Simulation summary

compound  space group  theory  electrons per atom (filled shells, K 3p)  band centre from the valence band top (filled shells, K 3p) [eV]  electrons per atom (filled shells, Fe 3d)  band centre from the valence band top (filled shells, Fe 3d) [eV]  electrons per atom (filled shells, Br 4p)  band centre from the valence band top (filled shells, Br 4p) [eV]
Br4FeKLi  I-4, tetragonal  r2SCAN+U+rVV10  6.0  -12.39  6.2  -3.73  5.7  -1.74